Computed values

clean monoclinic HfO2(-111) surface, C atom (bonded to 3 H and N; C-N 1.45 Å; one of 9 alike) of intact adsorbed Ta(NMe2)5, surface coverage 0.76 nm⁻² by r²SCAN ΔSCF on r²SCAN+rVV10 geometries (remark: its lab check passed, but had no case like this; partly dissociated, with a bond stretched by over 18%) => C 1s core-level binding energy (CLBE, from the surface's pre-adsorption vacuum level, aligned to one measured peak) 290.80 eV
clean Ru(0001), C atom (bonded to H and 2 C, and to 2 Ru of the surface) of intact adsorbed ZrCp(NMe2)3, surface coverage 0.99 nm⁻² by r²SCAN ΔSCF on r²SCAN+rVV10 geometries (remark: its lab check passed, but had no case like this; partly dissociated, with a bond stretched by over 18%) => C 1s BE (vs. EF, one-point calibration to experiment) 284.36 eV
hydroxylated monoclinic ZrO2(-111) surface (4.5 bridging OH/nm²), C atom (in C12H10Co2O6; bonded to 3 C and Co) of reacted dicobalt hexacarbonyl tert-butylacetylene (rearranged), surface coverage 0.75 nm⁻² by PBEsol ΔSCF on r²SCAN+rVV10 geometries (remark: its lab check passed, but had no case like this; other products may be lower) => C 1s core-level binding energy (CLBE, from the surface's pre-adsorption vacuum level, aligned to one measured peak) 289.96 eV
hydroxylated wurtzite ZnO(0001) with a bridging OH density of 5.6 × 10¹⁴ cm⁻², C atom (bonded to 3 H and C; one of 2 alike) of intact adsorbed ZnEt2, surface coverage 0.92 nm⁻² by PBEsol ΔSCF on r²SCAN+rVV10 geometries (remark: its lab check passed, but had no case like this; the slab has an unscreened polarization field; the slab's own field lowers the top's lines by roughly 0.2 eV against the substrate's; at best metastable, as a reacted form is lower; a bond of the surface opens) => C 1s core-level binding energy (CLBE, from the surface's pre-adsorption vacuum level, aligned to one measured peak) 288.24 eV